DFT results

Crystal, Symmetry, System, Method, Result
Ge7Si9, P3m1, -, r2SCAN, unit-cell parameter a 3.897 angstrom; lattice parameter c 25.78 angstrom; density ρ 3.727 g/cm³; mean NN distance 2.390 angstrom
InAl2P3, Cmc21, -2.25% biaxial strain in the (001) plane, PBE, distance from Al to its farthest first-shell neighbor 2.390 angstrom; out-of-plane strain ε_⊥ for the (001) orientation 1.147 %
trigonal InAl2N2As, P3m1, -, PET-OMat-S (machine-learned potential), "second-order elastic constant C44 53.57 GPa; Hill-averaged Poisson ratio 0.290; hardness (Vickers, empirical estimate) 7.705 GPa; polycrystalline longitudinal sound velocity 6.085 km s⁻¹; polycrystalline shear wave velocity 3.312 km s⁻¹; Debye temperature (elastic) 435.0 K"
NbWMo2S8, Cm, -2.4% uniaxial strain along [010], GFN1-xTB (tight binding), computed VBM–CBM gap 0.0 eV